{"compound": "GeCSi₂O₈", "space_group": "P3", "system": "P = 10 GPa", "method": "PET-OMAD-S (machine-learned potential)", "volume per atom [A^3/atom]": 12.2}
{"compound": "ordered Hf₀.₅Ti₁.₅CN", "space_group": "Pmm2", "system": "-3% axial strain in the [010] direction", "method": "DFT (PBEsol)", "volume per atom [A^3/atom]": 10.0}
{"compound": "ordered MgS₀.₅Se₀.₅", "space_group": "R3m", "method": "DFT (PBEsol)", "volume per atom [A^3/atom]": 24.3}
{"compound": "RuNiAl₂", "space_group": "P4/mmm", "system": "ε_biax = -0.8% in the (001) plane", "method": "DFT (PBE)", "calculated VBM–CBM gap [eV]": 0.00}
{"compound": "ordered NiSi₀.₂₅Ge₀.₇₅", "space_group": "Pm", "method": "DFT (PBE)", "remark": "doubtful: it includes the strain energy of another functional's geometry", "ΔHf [eV atom⁻¹]": -0.34}
{"compound": "W₂MoSi₆", "space_group": "C2/m", "system": "ε_biax = +1% in the (010) plane", "method": "r2SCAN+SOC", "near-Fermi-level density of states (DOS, window half-width ≈ 0.2 eV) [states/eV per atom]": 0.076, "E(ε) − E(0) [meV per atom]": 4.452, "⟨σ∥⟩ (tension positive) [GPa]": 5.239}
{"compound": "NbTaSTe3", "space_group": "P3m1", "method": "LAK", "near-Fermi-level density of states (DOS, window half-width ≈ 0.2 eV) [states/eV per atom]": 0.936}
{"compound": "Zn₃SeTe₂", "space_group": "P3m1", "method": "Stillinger-Weber (force field)", "remark": "without LO-TO splitting", "top zone-centre optical mode [cm^-1]": 315}
{"compound": "ZnF2", "space_group": "Fm-3m", "system": "at 2.5 GPa", "method": "GW (G₀W₀@PBEsol)", "calculated minimum direct band gap [eV]": 7.578, "experiment": "ZnF2 (P42/mnm) at ambient pressure: band gap = 7.0 eV"}
{"compound": "Sn₂TiSiO₈", "space_group": "I-4m2", "method": "SevenNet-l3i5 (machine-learned potential)", "volume per atom [A^3/atom]": 11.7}
{"compound": "westerveldite (iron monoarsenide)", "system": "ε_biax = +2.4% in the (010) plane", "method": "DFT-LDA", "remark": "doubtful", "near-Fermi-level density of states (DOS, window half-width ≈ 0.2 eV) [states/eV per atom]": 0.365}
{"compound": "NbTaCSi", "space_group": "R3m", "method": "DFT (PBEsol)", "ΔHf [eV atom⁻¹]": -0.49}